Simulation summary

compound & symmetry & method & result \\
\hline
Br$_4$F$_2$OsRb$_2$ & No. 12 & r2SCAN+rVV10 & field gradient Vzz (Os) 19.5 ×10²¹ V/m²; field gradient's asymmetry (Os) 0.01 \\
Ga$_3$Hf$_3$Ir$_2$ & No. 189 & r²SCAN & field gradient Vzz (Hf) 27.2 ×10²¹ V/m²; quadrupole coupling size (Hf) 2213 MHz; highest NQR line (Hf) 467 MHz; field gradient Vzz (Ir) 24.1 ×10²¹ V/m²; field gradient's asymmetry (Ir) 0.00 \\
Cu$_5$HfPt$_6$ & No. 65 & r²SCAN & field gradient Vzz (Hf) -12.3 ×10²¹ V/m²; field gradient's asymmetry (Hf) 0.39; quadrupole coupling size (Hf) 999 MHz; highest NQR line (Hf) 211 MHz \\
Au$_5$Ba$_4$Pt$_2$ & No. 10 & r²SCAN & field gradient Vzz (Pt) 24.1 ×10²¹ V/m²; field gradient's asymmetry (Pt) 0.35 \\
AuPdPt$_2$ & No. 166 & r²SCAN & field gradient Vzz (Au) -0.15 ×10²¹ V/m²; field gradient's asymmetry (Au) 0.00; quadrupole coupling size (Au) 1.96 MHz; highest NQR line (Au) 0.978 MHz \\
Ca2PtIrO6 & C2/m & r²SCAN & field gradient Vzz (Ir) 19.4 ×10²¹ V/m²; field gradient's asymmetry (Ir) 0.90 \\
IrO$_6$Sr$_3$Y & No. 167 & r²SCAN & field gradient Vzz (Ir) 5.46 ×10²¹ V/m²; field gradient's asymmetry (Ir) 0.00; quadrupole coupling size (Ir) 108 MHz; highest NQR line (Ir) 53.9 MHz \\
C$_4$OsSc$_3$ & No. 12 & r²SCAN & field gradient Vzz (Os) 39.4 ×10²¹ V/m²; field gradient's asymmetry (Os) 0.24; quadrupole coupling size (Os) 820 MHz; highest NQR line (Os) 414 MHz \\
HgGaSCl & P3m1 & r2SCAN+rVV10 & field gradient Vzz (Hg) 4.85 ×10²¹ V/m²; field gradient's asymmetry (Hg) 0.00; quadrupole coupling size (Hg) 45.4 MHz; highest NQR line (Hg) 22.7 MHz \\
Al$_4$AuCa$_2$Pt$_3$ & No. 115 & r²SCAN & field gradient Vzz (Au) 15.5 ×10²¹ V/m²; field gradient's asymmetry (Au) 0.00 \\
AuO$_4$Sb & No. 65 & r2SCAN+rVV10 & field gradient Vzz (Au) -27.4 ×10²¹ V/m²; field gradient's asymmetry (Au) 0.61; quadrupole coupling size (Au) 363 MHz; highest NQR line (Au) 192 MHz \\
CeIrAl4Si2 & P4/mmm & r²SCAN & field gradient Vzz (Si) -0.20 ×10²¹ V/m²; field gradient's asymmetry (Si) 0.66 \\
In$_2$Ir & No. 70 & r²SCAN & field gradient Vzz (Ir) -21.3 ×10²¹ V/m²; field gradient's asymmetry (Ir) 0.44; quadrupole coupling size (Ir) 420 MHz; highest NQR line (Ir) 217 MHz \\
GaGe$_2$PtSr & No. 119 & r²SCAN & field gradient Vzz (Pt) -8.67 ×10²¹ V/m²; field gradient's asymmetry (Pt) 0.00 \\
CsAuCmTe$_3$ & No. 63 & r2SCAN+rVV10 & field gradient Vzz (Au) -8.78 ×10²¹ V/m²; field gradient's asymmetry (Au) 0.59 \\
Co$_2$Ir$_3$Rh & No. 166 & r²SCAN & field gradient Vzz (Ir) -1.99 ×10²¹ V/m²; field gradient's asymmetry (Ir) 0.53; quadrupole coupling size (Ir) 39.2 MHz; highest NQR line (Ir) 20.5 MHz \\
Zr2FeIr & P4/mmm & r²SCAN & field gradient Vzz (Ir) -10.2 ×10²¹ V/m²; field gradient's asymmetry (Ir) 0.00; quadrupole coupling size (Ir) 201 MHz; highest NQR line (Ir) 101 MHz \\
LaIrPt & P-6m2 & r²SCAN & field gradient Vzz (Ir) 8.85 ×10²¹ V/m²; field gradient's asymmetry (Ir) 0.00 \\
Ba2Ca2Ga3 & C2/m & r²SCAN & field gradient Vzz (Ba) 8.78 ×10²¹ V/m²; field gradient's asymmetry (Ba) 0.66; quadrupole coupling size (Ba) 50.1 MHz; highest NQR line (Ba) 26.8 MHz; field gradient Vzz (Ca) 2.95 ×10²¹ V/m²; field gradient's asymmetry (Ca) 0.04 \\
AuSc$_6$Zn$_5$ & No. 65 & r²SCAN & field gradient Vzz (Au) 3.26 ×10²¹ V/m²; field gradient's asymmetry (Au) 0.01; quadrupole coupling size (Au) 43.1 MHz; highest NQR line (Au) 21.5 MHz \\
InIrLa$_3$ & No. 11 & r²SCAN & field gradient Vzz (Ir) -40.7 ×10²¹ V/m²; field gradient's asymmetry (Ir) 0.14; quadrupole coupling size (Ir) 803 MHz; highest NQR line (Ir) 403 MHz \\
Au$_2$Ca$_2$InPd$_5$ & No. 127 & r²SCAN & field gradient Vzz (Au) -30.8 ×10²¹ V/m²; field gradient's asymmetry (Au) 0.46 \\
Ba3CaIr2O9 & P-3m1 & r²SCAN & field gradient Vzz (Ir) -3.33 ×10²¹ V/m²; field gradient's asymmetry (Ir) 0.00 \\
Ca$_3$Ga$_4$Pt$_2$ & No. 12 & r²SCAN & field gradient Vzz (Pt) -19.2 ×10²¹ V/m²; field gradient's asymmetry (Pt) 0.64 \\
IrNbSr & No. 129 & r²SCAN & field gradient Vzz (Ir) -13.7 ×10²¹ V/m²; field gradient's asymmetry (Ir) 0.00; quadrupole coupling size (Ir) 270 MHz; highest NQR line (Ir) 135 MHz \\
GeIrSi$_2$Sr & No. 107 & r²SCAN & field gradient Vzz (Ir) -1.76 ×10²¹ V/m²; field gradient's asymmetry (Ir) 0.00 \\
HgI$_6$In$_2$Na$_2$ & No. 2 & r2SCAN+rVV10 & field gradient Vzz (Hg) -76.7 ×10²¹ V/m²; field gradient's asymmetry (Hg) 0.32 \\
IrRuS$_4$ & No. 14 & r²SCAN & field gradient Vzz (Ir) 5.54 ×10²¹ V/m²; field gradient's asymmetry (Ir) 0.54 \\
AuCHfZr & No. 160 & r²SCAN & field gradient Vzz (C) 0.20 ×10²¹ V/m² \\
HgMnTe$_2$ & No. 160 & r2SCAN+rVV10 & field gradient Vzz (Hg) -6.51 ×10²¹ V/m²; field gradient's asymmetry (Hg) 0.00; quadrupole coupling size (Hg) 60.9 MHz; highest NQR line (Hg) 30.5 MHz \\
AuCaGePd & No. 129 & r²SCAN & field gradient Vzz (Au) -12.9 ×10²¹ V/m²; field gradient's asymmetry (Au) 0.00; quadrupole coupling size (Au) 170 MHz; highest NQR line (Au) 85.0 MHz \\
YMgAu2Ga2 & P-3m1 & r²SCAN & field gradient Vzz (Au) 22.6 ×10²¹ V/m²; field gradient's asymmetry (Au) 0.00; quadrupole coupling size (Au) 299 MHz \\